DFT results

formula & space group & system & method & remark & result \\
\hline
SrMgPd & Pnma & (100) surface, 11.3 Å film & r2SCAN+D3(BJ)-ATM & - & density of states within about 0.2 eV of the Fermi energy 0.491 states/eV per atom \\
ordered Hf$_{0.5}$Zr$_{0.5}$Zn$_2$ (100) surface & #71 & t$_{film}$ = 6.4 Å & LDA & - & density of states within about 0.2 eV of the Fermi energy 1.127 states/eV per atom \\
YRhZn & - & (10-10) surface slab, thickness: approx. 12 Å, indexing: ordered cell, substitution: Ir for outermost Rh & optB88-vdW & - & density of states within about 0.2 eV of the Fermi energy 0.398 states/eV per atom \\
MgPtAs & #216 & - & LDA & - & density of states within about 0.2 eV of the Fermi energy 0.427 states/eV per atom; average Fermi velocity 7.105 10⁵ m/s \\
SrMg$_2$Au$_4$Al & #166 & - & HSE06 & - & density of states within about 0.2 eV of the Fermi energy 0.350 states/eV per atom \\
ordered Ba$_{0.5}$Ca$_{0.5}$Ni$_2$Ge (11-20) surface & #187 & t$_{film}$ = 4.1 Å & PBEsol & doubtful & density of states within about 0.2 eV of the Fermi energy 0.516 states/eV per atom \\
RhPt2Zn & - & (100) film, about 8 Å thick ({110} on the underlying tetragonal axes) & HSE06 & - & density of states within about 0.2 eV of the Fermi energy 0.445 states/eV per atom; spin polarization near the Fermi level -6.49 %; largest single-site spin moment (m$_{max}$) 0.702 μ_B \\
CaPdAlSi$_2$ (100) surface & #119 & t$_{film}$ = 8.1 Å & PBEsol & doubtful & density of states within about 0.2 eV of the Fermi energy 0.353 states/eV per atom \\
VW$_3$ (110) surface & #225 & t$_{film}$ = 8.8 Å & HSE06 & doubtful & density of states within about 0.2 eV of the Fermi energy 0.481 states/eV per atom \\
La$_3$RuSn & - & (010) surface slab, ca. 7 Å thick, in the ordered crystal's own setting & LDA & - & density of states within about 0.2 eV of the Fermi energy 0.876 states/eV per atom \\
ordered HfSb$_{0.5}$As$_{0.25}$P$_{0.25}$ (11-20) surface & #164 & t$_{film}$ = 5.7 Å & HISS & - & density of states within about 0.2 eV of the Fermi energy 0.234 states/eV per atom \\
Cr$_2$CoB$_2$ (101) surface & #127 & t$_{film}$ = 6.5 Å & r²SCAN & - & density of states within about 0.2 eV of the Fermi energy 0.571 states/eV per atom; spin polarization near the Fermi level 39.77 %; largest single-site spin moment (m$_{max}$) 3.113 μ_B \\